Calculated properties

At the r2SCAN level, the hydrogen–nitrogen complex (Hᵢ–Nᵢ) in monoclinic hafnium oxide (total magnetic moment 0 μB for q = 0 and 1 μB for q = -1) (remark: one charge is never the lowest (negative U); this method missed its lab check) shows an ε(-/0) − Ev of 2.89 eV and an Ec − ε(-/0) of 1.70 eV.